Simulation summary

strained cells' levels (r2SCAN, without spin-orbit coupling) gives ZnNa₂SiTe₄ (space group I-42m, no. 121) a hole deformation potential Ξh of 1.1 eV. strained cells' levels (r2SCAN, without spin-orbit coupling) gives ZnLiPS₄ (space group I-4, no. 82) a hole deformation potential Ξh of 0.5 eV. strained cells' levels (r2SCAN, without spin-orbit coupling) predicts that wurtzite-derived Mg₂SbN₃ has a hole deformation potential Ξh of 3.1 eV. strained cells' levels (r2SCAN, without spin-orbit coupling) predicts that GaCdCuS₃ (space group Cm, no. 8) has a hole deformation potential Ξh of 1.4 eV. strained cells' levels (r2SCAN, without spin-orbit coupling) gives HgAgSI (space group P2₁2₁2₁, no. 19) a hole deformation potential Ξh of 1.2 eV. strained cells' levels (r2SCAN, without spin-orbit coupling) predicts that ordered CsTe₀.₅Se₁.₅ (space group P2₁/c, no. 14) has a hole deformation potential Ξh of 0.3 eV. strained cells' levels (r2SCAN, without spin-orbit coupling) gives Cu2Ga2TeSe3 (space group C2) a hole deformation potential Ξh of 2.1 eV. strained cells' levels (r2SCAN, without spin-orbit coupling) gives PtGeSe (space group Pca2₁, no. 29) a hole deformation potential Ξh of 2.0 eV. strained cells' levels (r2SCAN, without spin-orbit coupling) gives SnHgAg₂TeS₃ (space group P1, no. 1) (temperature: 600, bands: hse06, carriers: holes, doping: 19) a hole deformation potential Ξh of 2.6 eV. strained cells' levels (r2SCAN, without spin-orbit coupling) predicts that SnBi₂Te₄ (space group R-3m, no. 166) has a hole deformation potential Ξh of 4.1 eV. strained cells' levels (r2SCAN, without spin-orbit coupling) predicts that BeNaAs (space group P6₃/mmc, no. 194) has a hole deformation potential Ξh of 3.2 eV. strained cells' levels (r2SCAN, without spin-orbit coupling) predicts that MoMgN₂ (space group P6₃/mmc, no. 194) has a hole deformation potential Ξh of 2.8 eV. strained cells' levels (r2SCAN, without spin-orbit coupling) gives paraelectric Sn₂P₂S₆ a hole deformation potential Ξh of 2.5 eV. strained cells' levels (r2SCAN, without spin-orbit coupling) gives chalcopyrite CdSiAs₂ (space group I-42d, no. 122) a hole deformation potential Ξh of 1.0 eV. strained cells' levels (r2SCAN, without spin-orbit coupling) gives ZnCu₂SiSe₂S₂ (space group C2, no. 5) a hole deformation potential Ξh of 1.4 eV. strained cells' levels (r2SCAN, without spin-orbit coupling) predicts that As₂S₅ (space group Fdd2, no. 43) has a hole deformation potential Ξh of 1.4 eV. strained cells' levels (r2SCAN, without spin-orbit coupling) gives K2Te3 (space group Pnma) a hole deformation potential Ξh of 0.9 eV. strained cells' levels (r2SCAN, without spin-orbit coupling) gives CdSc2Se4 (space group Fd-3m) a hole deformation potential Ξh of 0.9 eV. strained cells' levels (r2SCAN, without spin-orbit coupling) predicts that CdZn3S4 (space group Pmn21) (temperature: 600, bands: hse06, carriers: holes, doping: 19) has a hole deformation potential Ξh of 1.8 eV. strained cells' levels (r2SCAN, without spin-orbit coupling) gives alpha-TaBiO₄ a hole deformation potential Ξh of 2.0 eV. strained cells' levels (r2SCAN, without spin-orbit coupling) gives SiSe (space group Cmc21) a hole deformation potential Ξh of 1.6 eV. strained cells' levels (r2SCAN, without spin-orbit coupling) gives CdCu₂SiSe₂S₂ (space group C2, no. 5) a hole deformation potential Ξh of 1.2 eV. strained cells' levels (r2SCAN, without spin-orbit coupling) gives Li2HgSiTe4 (space group I-42m) a hole deformation potential Ξh of 1.6 eV. strained cells' levels (r2SCAN, without spin-orbit coupling) gives Cu₂BaSe₂ (space group Pnma, no. 62) a hole deformation potential Ξh of 1.8 eV.